Computed values

* reaction MoH(Cp)* → MoH* + (Cp)* on Mo(111): harmonic transition-state theory on optB88-vdW//rev-vdW-DF2 (remark: the same calculation in rev-vdW-DF2 missed its lab check on barriers) log10 of the forward rate constant in s⁻¹ (200 °C) 2.7, log10 of the forward rate constant in s⁻¹ (300 °C) 4.4, log10 of the forward rate constant in s⁻¹ (400 °C) 5.6, log10 of the backward rate constant in s⁻¹ (300 °C, per site at unit coverages) 6.4
* reaction Ir(acac)(CO)* → Ir(acac)* + CO* on Ir(111), acac: acetylacetonate: harmonic transition-state theory on r2SCAN+rVV10//rev-vdW-DF2 (remark: the same calculation in rev-vdW-DF2 missed its lab check on barriers) log10 of the forward rate constant in s⁻¹ (200 °C) 9.8, log10 of the forward rate constant in s⁻¹ (300 °C) 10.1, log10 of the forward rate constant in s⁻¹ (400 °C) 10.4, log10 of the backward rate constant in s⁻¹ (300 °C, per site at unit coverages) 9.3
* reaction Ru(C2H5)Cp(CO)2* → Ru(cyclo[CCHCHCHCH])(C2H5)(CO)2* + H* on Ru(0001) precovered with 5.0 C2H5 per nm², surface cell area 1.59 nm²: harmonic transition-state theory on optB88-vdW//rev-vdW-DF2 (remark: the same calculation in rev-vdW-DF2 missed its lab check on clean surfaces' barriers; the layer rearranges into a higher form than its reference, and a lower one may exist; the search may have missed a lower arrangement of the layer; may be too fast, as any rise to the separated fragments isn't counted) log10 of the forward rate constant in s⁻¹ (200 °C) 7.2, log10 of the forward rate constant in s⁻¹ (300 °C) 8.3, log10 of the forward rate constant in s⁻¹ (400 °C) 9.0, log10 of the reaction probability per collision from the gas (300 °C, if the layer doesn't block it) -1.2
* COH* dissociation into OH* and C* on the Si-terminated NbSi2(10-12) surface: harmonic transition-state theory on rev-vdW-DF2 (remark: this method missed its lab check on barriers) log10 of the forward rate constant in s⁻¹ (200 °C) 6.4, log10 of the forward rate constant in s⁻¹ (300 °C) 7.5, log10 of the forward rate constant in s⁻¹ (400 °C) 8.3, log10 of the backward rate constant in s⁻¹ (300 °C, per site at unit coverages) -4.0
* surface reaction CH3CH(a) → CH2CH(a) + H(a) on the N termination of ε-TaN(10-11): harmonic transition-state theory on rev-vdW-DF2 (remark: this method missed its lab check on barriers; the barrier may be too low, as DFT didn't follow the whole path) log10 of the forward rate constant in s⁻¹ (200 °C) 7.4, log10 of the forward rate constant in s⁻¹ (300 °C) 8.3, log10 of the forward rate constant in s⁻¹ (400 °C) 9.0, log10 of the backward rate constant in s⁻¹ (300 °C, per site at unit coverages) 1.7
* CH3C_ad → CH2C_ad + H_ad on IrSi (011) (Si-terminated, axes b < a < c): harmonic transition-state theory on rev-vdW-DF2 (remark: this method missed its lab check on barriers) log10 of the forward rate constant in s⁻¹ (200 °C) 5.9, log10 of the forward rate constant in s⁻¹ (300 °C) 6.9, log10 of the forward rate constant in s⁻¹ (400 °C) 7.7, log10 of the backward rate constant in s⁻¹ (300 °C, per site at unit coverages) 6.8
* reaction (MeCp)* → cyclo[C(CH2)CHCHCHCH]* + H* on Al/Sc-terminated Al3Sc(111): harmonic transition-state theory on rev-vdW-DF2 (remark: this method missed its lab check on barriers) log10 of the forward rate constant in s⁻¹ (200 °C) 0.5, log10 of the forward rate constant in s⁻¹ (300 °C) 2.6, log10 of the forward rate constant in s⁻¹ (400 °C) 4.2, log10 of the backward rate constant in s⁻¹ (300 °C, per site at unit coverages) 2.8
* surface reaction SiHF2_ads → SiF2_ads + H_ads on single-crystal W(110): harmonic transition-state theory on optB88-vdW//rev-vdW-DF2 (remark: the same calculation in rev-vdW-DF2 missed its lab check on barriers) log10 of the forward rate constant in s⁻¹ (200 °C) 12.3, log10 of the forward rate constant in s⁻¹ (300 °C) 12.4, log10 of the forward rate constant in s⁻¹ (400 °C) 12.6, log10 of the backward rate constant in s⁻¹ (300 °C, per site at unit coverages) 11.0
* the reaction OSiO* → SiO* + O* on Rh(111): harmonic transition-state theory on rev-vdW-DF2 (remark: this method missed its lab check on barriers) log10 of the forward rate constant in s⁻¹ (200 °C) 6.7, log10 of the forward rate constant in s⁻¹ (300 °C) 7.8, log10 of the forward rate constant in s⁻¹ (400 °C) 8.6, log10 of the backward rate constant in s⁻¹ (300 °C, per site at unit coverages) 6.8
* surface reaction C2(ad) → 2 C(ad) on the (Al,Rh)-terminated RhAl(110) slab: harmonic transition-state theory on optB88-vdW//rev-vdW-DF2 (remark: the same calculation in rev-vdW-DF2 missed its lab check on barriers; only an estimate, as no saddle converged) log10 of the forward rate constant in s⁻¹ (200 °C) -16.6, log10 of the forward rate constant in s⁻¹ (300 °C) -11.4, log10 of the forward rate constant in s⁻¹ (400 °C) -7.7, log10 of the backward rate constant in s⁻¹ (300 °C, per site at unit coverages) 4.6
* reaction Ti(HBr)N* → TiN* + HBr* on N/Ti-terminated TiN(100): harmonic transition-state theory on optB88-vdW//rev-vdW-DF2 (remark: the same calculation in rev-vdW-DF2 missed its lab check on barriers; freeing the products takes more than this barrier; only an estimate, as no saddle converged; a reactant or product has no intact minimum) log10 of the forward rate constant in s⁻¹ (200 °C) 10.1, log10 of the forward rate constant in s⁻¹ (300 °C) 10.5, log10 of the forward rate constant in s⁻¹ (400 °C) 10.8
* reaction Ni(EtCp)* → Ni* + (EtCp)* on Ni/Si-terminated NiSi(111): harmonic transition-state theory on optB88-vdW//rev-vdW-DF2 (remark: the same calculation in rev-vdW-DF2 missed its lab check on barriers; the saddle has no imaginary mode on a rigid slab; DFT didn't follow the whole path) log10 of the forward rate constant in s⁻¹ (200 °C) 2.0, log10 of the forward rate constant in s⁻¹ (300 °C) 3.9, log10 of the forward rate constant in s⁻¹ (400 °C) 5.2, log10 of the backward rate constant in s⁻¹ (300 °C, per site at unit coverages) 2.7